formula  symmetry  functional  K0 [GPa]
Co2Ni13  No. 2  DFT (r2SCAN)  220